When [Au(SO4)(OH)(H2O)2] in aqueous solution (square planar, singlet, ligand bound by 1 sulfuryl O; ligand, in any protonation state: sulfate) is calculated with ωB97M-V/SMD//B3LYP-D4 with 12 explicit outer waters, the total IAO charge on the outer water molecules is 0.23 e.